DFT results

tri-α-PbO2-type O6Ta2Zn by r2SCANh => low-frequency dielectric constant 38.5; vs observed: static permittivity = 38 (ceramic, microwave frequency)
CdSc2O4 (Cmcm) by r²SCAN => atomic volume 11.7 A^3/atom
Nb3O6Y (No. 155) by DD-RSH-CAM with spin-orbit coupling => theoretical bandgap energy 2.22 eV
F6FeLiTl2 (No. 225) by r²SCAN => atomic volume 14.0 A^3/atom
Br3Cl16LiRb4Sn8Te (No. 1) by HSEsol => ΔEf -1.29 eV atom⁻¹
NiO2Pd (No. 53) by r2SCAN+U => theoretical minimum direct band gap 1.19 eV
As2Ca2OSr2 (No. 139) by r²SCAN => atomic volume 24.6 A^3/atom
Al2FeN4Ti (No. 156) by r²SCAN => volumetric mass density 4.31 g/cm^3, decomposition energy ΔEd (compound minus competing phases) 32 meV/atom, E_coh 5.77 eV atom⁻¹, density of states at the Fermi energy 0.15 per eV per atom
Tc3W (No. 131) by r²SCAN => rigidity modulus 97 GPa, Young's modulus 264 GPa
Be2CN4Si3 (No. 5) by HSE => theoretical minimum direct band gap 3.87 eV, volumetric mass density 3.25 g/cm^3, decomposition energy ΔEd (compound minus competing phases) 38 meV/atom
Li4P2Zn (No. 186) by r2SCAN+rVV10 => atomic volume 14.9 A^3/atom
O47Sn24 (No. 38), NSP calculation by r²SCAN => ΔEf -1.83 eV atom⁻¹